Calculated properties

When AlMoNb4 (P4/mmm, #123) is calculated with r2SCAN, the density of states N(E) averaged over approximately EF ± 0.2 eV is 0.560 states/eV per atom, the intraband plasma frequency ωp (isotropic average) is 4.381 eV, the ab-plane unscreened plasma frequency is 4.880 eV, the free-carrier plasma energy in the c direction is 3.155 eV, the orientation-averaged ρλ product is 12.91 10⁻¹⁶ Ω m² and the ρ0λ within the basal plane is 10.64 10⁻¹⁶ Ω m².
We ran LDA on CuGeSr (P63/mmc, #194) and found that its density of states N(E) averaged over approximately EF ± 0.2 eV is 0.795 states/eV per atom.
We ran PBEsol on Ge2Ir3Pd3Si (P-6, #174) and found that its density of states N(E) averaged over approximately EF ± 0.2 eV is 0.663 states/eV per atom, its Hill-averaged shear modulus GH is 51.70 GPa, its E_VRH is 143.8 GPa, its single-crystal elastic constant C11 is 297.2 GPa, its single-crystal elastic constant C12 is 227.3 GPa and its single-crystal elastic constant C13 is 175.0 GPa.
We ran r2SCAN-L on NiSbSc2 (Amm2, #38) and found that its density of states N(E) averaged over approximately EF ± 0.2 eV is 0.578 states/eV per atom and its Fermi velocity averaged over the Fermi surface is 2.902 10⁵ m/s.
When BIn3N2P2 (P-4m2, #115) (+1.5% isotropic strain within the (001) plane) is calculated with PBEsol+D3, the density of states N(E) averaged over approximately EF ± 0.2 eV is 0.099 states/eV per atom.
We ran vdW-DF2 on Li2MgSnTe4 (P2/m) and found that its density of states N(E) averaged over approximately EF ± 0.2 eV is 0.752 states/eV per atom.
We ran r2SCAN on MgSe5Sn4 (R-3m, #166) and found that its density of states N(E) averaged over approximately EF ± 0.2 eV is 0.023 states/eV per atom.
When ordered Sn0.25Ge0.125Si0.625 (P3m1, #156) ((0001) in-plane biaxial strain of +1.6%, no out-of-plane cell relaxation) is calculated with TPSS, the density of states N(E) averaged over approximately EF ± 0.2 eV is 0.067 states/eV per atom, the strain energy is 6.065 meV per atom and the average of the two in-plane principal stresses (tension taken as positive) is 2.497 GPa.
When Ba4GeP (P4/mmm, #123) (shear strain of +5.4% between the [110] and [001] directions) is calculated with HSE06, the density of states N(E) averaged over approximately EF ± 0.2 eV is 0.547 states/eV per atom, the strain energy is 2.964 meV per atom and the shearing stress (τ) is 0.438 GPa.
When AgAl3CuIr (P2/m, #10) is calculated with r2SCAN, the density of states N(E) averaged over approximately EF ± 0.2 eV is 0.351 states/eV per atom, the intraband plasma frequency ωp (isotropic average) is 6.005 eV and the orientation-averaged ρλ product is 12.31 10⁻¹⁶ Ω m².
When GePdTa (P63mc, #186) is calculated with MS2, the density of states N(E) averaged over approximately EF ± 0.2 eV is 0.629 states/eV per atom.
We ran LDA on Ta2Si3C5 (P3m1) (-2.25% uniaxial strain along [0001], other dimensions held) and found that its density of states N(E) averaged over approximately EF ± 0.2 eV is 0.287 states/eV per atom.
We ran optB88-vdW on Ir7Ru (Fm-3m, #225) and found that its density of states N(E) averaged over approximately EF ± 0.2 eV is 0.871 states/eV per atom.
We ran AM05 on GaSrZn (P63/mmc, #194) and found that its density of states N(E) averaged over approximately EF ± 0.2 eV is 0.692 states/eV per atom.
We ran PBEsol on AgCuZn2 (P4/mmm, #123) and found that its density of states N(E) averaged over approximately EF ± 0.2 eV is 0.244 states/eV per atom, its Fermi velocity averaged over the Fermi surface is 12.11 10⁵ m/s, its Hill-averaged shear modulus GH is 34.10 GPa, its E_VRH is 93.78 GPa, its single-crystal elastic constant C11 is 140.3 GPa and its single-crystal elastic constant C12 is 116.1 GPa.
We ran HSE06 on cubic Al3Zr (under an applied pressure of 12 GPa) and found that its density of states N(E) averaged over approximately EF ± 0.2 eV is 0.418 states/eV per atom and its Fermi velocity averaged over the Fermi surface is 7.530 10⁵ m/s.
We ran WC on Pd2Ta (Cmcm, #63) and found that its density of states N(E) averaged over approximately EF ± 0.2 eV is 0.590 states/eV per atom.
We ran PBEsol on L12 Au3Cu (-2% isotropic strain within the (110) plane) (remark: doubtful: the k-mesh, or the interpolation on it, may be too coarse) and found that its density of states N(E) averaged over approximately EF ± 0.2 eV is 0.280 states/eV per atom and its Fermi velocity averaged over the Fermi surface is 8.673 10⁵ m/s.
When B2 YIn (Pm-3m) is calculated with PBEsol, the density of states N(E) averaged over approximately EF ± 0.2 eV is 0.498 states/eV per atom, the Fermi velocity averaged over the Fermi surface is 4.158 10⁵ m/s, the intraband plasma frequency ωp (isotropic average) is 3.573 eV and the orientation-averaged ρλ product is 23.60 10⁻¹⁶ Ω m².
When BIn2LaPt2 (P4/mmm, #123) is calculated with PBEsol, the density of states N(E) averaged over approximately EF ± 0.2 eV is 0.614 states/eV per atom, the Hill-averaged shear modulus GH is 50.09 GPa, the E_VRH is 132.8 GPa, the single-crystal elastic constant C11 is 224.9 GPa, the single-crystal elastic constant C12 is 91.70 GPa and the single-crystal elastic constant C13 is 83.09 GPa.
We ran WC on ZrAl2Ga (I4/mmm) and found that its density of states N(E) averaged over approximately EF ± 0.2 eV is 0.313 states/eV per atom and its Fermi velocity averaged over the Fermi surface is 6.650 10⁵ m/s.
We ran BLYP on beta1-Cu3Al (Fm-3m) and found that its density of states N(E) averaged over approximately EF ± 0.2 eV is 0.271 states/eV per atom and its Fermi velocity averaged over the Fermi surface is 12.04 10⁵ m/s.
When Ba2ScSr (F-43m, #216) is calculated with WC, the density of states N(E) averaged over approximately EF ± 0.2 eV is 1.577 states/eV per atom and the Fermi velocity averaged over the Fermi surface is 1.740 10⁵ m/s.
We ran TPSS on CMo2N2Zr (P3m1, #156) and found that its density of states N(E) averaged over approximately EF ± 0.2 eV is 0.503 states/eV per atom.